- Al2CS (I-42d): PET-OMat-S+D3(BJ) (machine-learned potential) E_f -0.63 eV atom⁻¹
- InZn2 (#166): HSE12s density of electronic states g(E) within roughly 0.2 eV on either side of the Fermi level 0.339 states/eV per atom, mean carrier speed at the Fermi energy 12.12 10⁵ m/s
- BaSrBiF (#129), keeping the BaCaBiF lattice: DFT-PBEsol wavenumber of the lowest-lying optical phonon at the Brillouin zone centre (negative if imaginary) 46.23 cm^-1
- 2H-VS2 (#194): rVV10 density of electronic states g(E) within roughly 0.2 eV on either side of the Fermi level 0.413 states/eV per atom, spin polarisation near the Fermi level -53.36 %, largest local spin magnetic moment μ_spin 0.785 Bohr magnetons
- RbNaZn2As2 (#164): PET-OMat-S (machine-learned potential) second-order elastic constant C44 12.76 GPa, Poisson's ratio (Voigt–Reuss–Hill average) 0.210, v_L (polycrystal) 3.865 km/s, transverse elastic wave velocity in the polycrystal 2.342 km/s, Debye temperature from elastic constants 259.9 K
- SnH4 (#15), at a pressure of 2 GPa: r²SCAN+D3(BJ) atomic volume 12.0 Å³/atom
- BaNiZn (#187): DFT-HSE06 density of electronic states g(E) within roughly 0.2 eV on either side of the Fermi level 0.438 states/eV per atom, mean carrier speed at the Fermi energy 4.709 10⁵ m/s
- Mg2PbSiPAs3 (#1): PET-OMAD-S (machine-learned potential) atomic volume 25.4 Å³/atom
- Pt2AgGa (#123): DFT-r2SCAN length of lattice vector a 2.896 angstrom, unit-cell edge length c 7.357 angstrom, crystallographic density D_x 15.28 g/cm^3, mean nearest-neighbor separation 2.678 angstrom
- Pt3Cd2 (#12): PET-MAD-S 1.6 (machine-learned potential) highest zone-center phonon frequency of the computed cell 196.0 cm^-1
- AuC2N3 (#63): rVV10 calculated electronic band gap 2.13 eV
- Zn4SeS3 (P-43m): vdW-DF3-opt2 E_f -0.83 eV atom⁻¹
- MgMn3Se2Te2 (#156), at a pressure of 8 GPa: CHGNet 0.3.0 (machine-learned potential) atomic volume 20.6 Å³/atom
- La3SbBiAs (#15), at a pressure of 2 GPa: DFT-HSE06 calculated electronic band gap 0.00 eV
- LiCdTeI (#160): DFT-r2SCAN crystallographic density D_x 4.486 g/cm^3, mean nearest-neighbor separation 2.783 angstrom, length of lattice vector a 4.616 angstrom, unit-cell edge length c 22.50 angstrom, mean distance between the cadmium site and the 4 closest atoms 2.844 angstrom
- TiMo (#227): PET-OMAD-S (machine-learned potential) E_f -0.11 eV atom⁻¹
- MgGeN2 (R-3m), -1% uniaxial strain along [11-20]: DFT-PBEsol average transverse strain 0.193 %
- KGaSnS4 (I-4): rev-vdW-DF2 shear modulus (VRH average) 10.85 GPa, Hill-averaged Young's modulus 27.52 GPa, second-order elastic constant C11 42.84 GPa, second-order elastic constant C12 10.98 GPa, second-order elastic constant C13 12.79 GPa
- Lu3Y2GaN6 (#187): MACE-MPA-0 (machine-learned potential) shear modulus (VRH average) 46.35 GPa, Hill-averaged Young's modulus 123.3 GPa, second-order elastic constant C11 155.8 GPa, second-order elastic constant C12 119.0 GPa, second-order elastic constant C13 71.10 GPa, second-order elastic constant C33 257.9 GPa
- Pt2CuAl5 (#6): SCAN (remark: doubtful: it includes the strain energy of another functional's geometry) E_f -0.67 eV atom⁻¹
- SrZn2P (#119): DFT-PBEsol density of electronic states g(E) within roughly 0.2 eV on either side of the Fermi level 0.340 states/eV per atom, mean carrier speed at the Fermi energy 5.691 10⁵ m/s, shear modulus (VRH average) 23.72 GPa, Hill-averaged Young's modulus 62.61 GPa, second-order elastic constant C11 89.54 GPa, second-order elastic constant C12 46.59 GPa
- PbCd5Se6 (#12), keeping the PbSn5Se6 lattice: DFT-r2SCAN mean nearest-neighbor separation 2.812 angstrom, mean distance between the cadmium site and the 6 closest atoms 3.005 angstrom
- ordered Hf0.5Ti0.5Te2 (#119): MACE-MPA-0 (machine-learned potential) E_f -0.59 eV atom⁻¹
- In2GaNAs2 (P3m1): DFT-PBEsol density of electronic states g(E) within roughly 0.2 eV on either side of the Fermi level 0.110 states/eV per atom, shear modulus (VRH average) 30.10 GPa, Hill-averaged Young's modulus 79.41 GPa, second-order elastic constant C11 115.2 GPa, second-order elastic constant C12 49.91 GPa, second-order elastic constant C13 45.32 GPa
- LiGePSe (#160): DFT-r2SCAN electron effective mass 0.11 m_e
- Cd2YBiO6 (#146): PET-OMat-S (machine-learned potential) second-order elastic constant C44 54.55 GPa, Poisson's ratio (Voigt–Reuss–Hill average) 0.319, v_L (polycrystal) 5.241 km/s, transverse elastic wave velocity in the polycrystal 2.701 km/s, Debye temperature from elastic constants 369.5 K
- BaCaAuGa (#160): DFT-r2SCAN E_f -0.58 eV atom⁻¹
- SrZnCdF6 (#149), -1% (0001) biaxial strain: DFT-PBEsol atomic volume 15.2 Å³/atom
- CsZn2BO3Cl2 (#155): r²SCAN+D3(BJ) mean electronic dielectric constant ε_∞ 2.437, static refractive index n(0) averaged over directions 1.561, double refraction (n_e − n_o) 0.001
- Y2Fe2CSi2 (#12): DFT-r2SCAN density of electronic states g(E) within roughly 0.2 eV on either side of the Fermi level 0.430 states/eV per atom
- CaIrO3-type MgGeO3, -0.5% (100) biaxial strain: DFT-r2SCAN longest O–neighbour distance in the first coordination sphere 2.028 angstrom, ε_⊥ (normal to the (100) plane) 0.119 %
- Sc6Sn2N (#225): DFT-r2SCAN crystallographic density D_x 4.791 g/cm^3, mean nearest-neighbor separation 2.413 angstrom, length of lattice vector a 8.973 angstrom, mean distance between the nitrogen site and the 6 closest atoms 2.195 angstrom